First-principles data

Cu2InSe4Tl in #17 ((2+2) SL) was studied in r²SCAN, where its mean nearest-neighbour (NN) distance of thallium for a coordination number of 4 equals 2.713 angstrom.